First-principles data

Formula	Space group	Case	Functional	Result	expt.
orthorhombic Zn3Mg2O5	Imm2	+0.5% biaxial strain parallel to (001)	r2SCAN+D3(BJ)	calculated smallest direct gap 1.958 eV	Zn0.6Mg0.4O (alloy, wurtzite, P63mc): optical gap 4.35 eV (film, 298 K, approximate, excitonic absorption edge, barrier layers, optical transmittance)
trigonal InAl3N2As2	P3m1	P3m1 configuration, 33% heteroatomic pairs	revPBE+D3(BJ)	density of states within about 0.4 eV of the Fermi level 0.094 states/eV per atom	-